DFT results

| crystal | symmetry | functional | remark | result | expt. |
|---|---|---|---|---|---|
| SrRh2Sn2 | P4/nmm | r2SCAN | - | density of states at the Fermi energy 0.49 per eV per atom | - |
| BaCu9Sn4 | I4/mcm | r2SCAN | metallic, and in good metals electrons carry most of the heat | bulk-to-shear modulus ratio 1.78; compressional wave velocity 4.56 km s⁻¹; shear-wave speed c_s 2.59 km s⁻¹; average sound speed v_avg 2.88 km s⁻¹; T_Debye 334 K; minimum lattice thermal conductivity 0.83 W/m-K | - |
| Bi3Mg2Nb3O14 | R-3m | r2SCAN + SOC | - | valence-band spin splitting Δ_v 0.00 meV; valence-band spin-splitting coefficient α 0.00 eV Å; conduction band spin-splitting energy 0.00 meV; linear spin-splitting coefficient of the conduction band 0.00 eV Å | - |
| Ca3Ni4In2 | C2/m | r2SCAN | - | elastic modulus c46 3.6 GPa | - |
| CsSiHTeSe | Cm | r2SCAN+rVV10 | - | NN Si–H separation 1.49 Å; NN Si–Se separation 2.17 Å; NN Si–Te separation 2.59 Å; NN Cs–H separation 2.99 Å | - |
| C32H28CaO14PbS4 | C2/m | r2SCAN+rVV10 | - | average Bader volume per Ca atom 11.8 Å3; average Bader volume per Pb atom 21.4 Å3; average Bader volume per H atom 6.3 Å3; average Bader volume per C atom 10.0 Å3; average Bader volume per O atom 17.6 Å3; average Bader volume per S atom 10.5 Å3 | - |
| Ag(C6H6N4)(PF6) | P-1 | r2SCAN+rVV10 | - | m_e* at 8° from [1−10] 0.84 m0; m_e* at 9° from [110] 3.6 m0 | - |
| Co3Ni | Imm2 | r2SCAN | - | d ln μ/d ln V of the magnetic moment μ 0.52; bulk modulus (K) 223 GPa | - |
| simple cubic Bi | Pm-3m | r2SCAN+rVV10 | - | number of 6s electrons per bismuth atom in filled states 1.9; occupied Bi 6s band center relative to the Fermi level -10.82 eV; number of 6p electrons per bismuth atom in filled states 3.1; occupied Bi 6p band center relative to the Fermi level -2.61 eV | - |
| BaAgSe2 | P4/mmm | r2SCAN+rVV10 | - | CIELAB lightness 66; CIELAB a* 13; b* coordinate in CIELAB colour space 44; CIELAB chroma C* 46 | - |
| V2Co4Ni3 | C2/m | r2SCAN | - | saturation magnetization 0.62 T; spin polarisation at the Fermi level -49 % | - |
| AuS2Cl2 | P-1 | r2SCAN+rVV10 | - | electron effective mass m_n* (density of states) 3.7 m0; conduction band effective density of states N_c at 300 K 1.8e+20 cm^-3; splitting between the lowest and second-lowest conduction bands 0.13 eV; hole effective mass m_h* 0.84 m0; hole DOS effective mass 1.4 m0; valence band effective density of states N_v at 300 K 4.4e+19 cm^-3 | - |
| NbAgAu | P4/nmm | r2SCAN | - | ρλ along the worst axis 22.4 ×10⁻¹⁶ Ω m² | - |
| CaBi4Si3O13 | P6_3 | r2SCAN | - | mean Bader charge on calcium atoms 1.65 e; mean Bader charge on bismuth atoms 2.04 e; mean Bader charge on silicon atoms 3.30 e; mean Bader charge on oxygen atoms -1.51 e | - |
| LaY2SnN | P4/mmm | r2SCAN | - | ρλ along the worst axis 15.7 ×10⁻¹⁶ Ω m² | - |
| Na2AuAs | Cmcm | r2SCAN shifted to the HSE06 gap | - | index of refraction for a-polarized light (589 nm) 3.00; b-axis refractive index at 589 nm 4.16; real part of the refractive index for E ∥ c at 589 nm 1.74 | - |
| lutetium orthotantalate | I4_1/a | r2SCAN + SOC | - | valence-band spin splitting Δ_v 0.00 meV; valence-band spin-splitting coefficient α 0.00 eV Å; conduction band spin-splitting energy 0.00 meV; linear spin-splitting coefficient of the conduction band 0.00 eV Å | - |
| Ca2Pt4GaSn3 | P-4m2 | r2SCAN | - | DOS(E_F) (with SOC) 0.48 per eV per atom | - |
| SrLa2Ru | P-3m1 | r2SCAN | - | computed band gap 0.00 eV | - |
| magnesium dititanate | Cmcm | r2SCAN | - | energy above the convex hull 105 meV per atom; atomization energy per atom 6.33 eV atom⁻¹; theoretical density 3.17 g/cc | density 3.58 g/cm³ |
| Hf3Zr2Pt3 | P6_3/mcm | r2SCAN | - | imaginary part of the dielectric constant due to interband transitions at 0.5 eV 66; imaginary part of the dielectric constant due to interband transitions at 0.75 eV 35; imaginary part of the dielectric constant due to interband transitions at 1 eV 31; imaginary part of the dielectric constant due to interband transitions at 1.25 eV 28; imaginary part of the dielectric constant due to interband transitions at 1.5 eV 27; imaginary part of the dielectric constant due to interband transitions at 2 eV 21 | - |
| Hf2CuIn | P4/mmm | r2SCAN | - | number of 5p electrons per indium atom in filled states 2.3; occupied In 5p band center relative to the Fermi level -3.22 eV | - |
| Zr3GeCN | P-3m1 | r2SCAN | - | modulus of rigidity (G) 102 GPa; elastic modulus 258 GPa; Poisson's ratio ν 0.26; theoretical density 6.89 g/cc; bulk modulus (K) 181 GPa; universal anisotropy 0.18 | - |
| Sc4Bi2N | I4/mmm | r2SCAN | - | average Bader volume per Sc atom 12.4 Å3; average Bader volume per Bi atom 42.0 Å3; average Bader volume per N atom 14.5 Å3 | - |